At the PBE level, Si substituting for Ga in Ta3Ga2 in P4/mbm (12.5% Si) shows a density of states N(E) averaged over approximately E_F ± 0.4 eV of 0.341 states/eV per atom.
According to PBEsol, a tin atom occupying a bismuth lattice site in indium bismuthide (InBi) in No. 129 (12.5% Sn doping) has a density of states N(E) averaged over approximately E_F ± 0.4 eV of 0.393 states/eV per atom.